Calculated properties

WC gives hexagonal magnesium monosulfide (P63mc, #186) (started as P63mc) a calculated band gap of 3.20 eV.
rev-vdW-DF2 predicts that monoclinic SrZrSi2O7 (C2, #5) (+2% biaxial strain in the (001) plane, other dimensions held) has a calculated band gap of 4.45 eV.
hybrid DFT (HSE06) predicts that tetragonal Zr8In (I4/mmm, #139) has a calculated band gap of 0.00 eV.
vdW-DF-cx predicts that tetragonal Ti5MoCo4 (P4/mmm, #123) (+0.75% biaxial strain in the (110) plane) has a calculated band gap of 0.00 eV.
hybrid DFT (HSE06) predicts that orthorhombic Al4As3Sb (Pmm2, #25) (at 6 GPa) has a calculated band gap of 1.30 eV.
MN15 predicts that Cu2MgGeTe4 (I-42m) has a calculated band gap of 2.37 eV.
WC gives trigonal TiSi4TaC6 (P3m1, #156) (+2.4% biaxial strain in the (10-10) plane) a calculated band gap of 0.00 eV.
hybrid DFT (HSE06) gives tetragonal Al3Zn2Sn (P4/mmm, #123) a calculated band gap of 0.00 eV.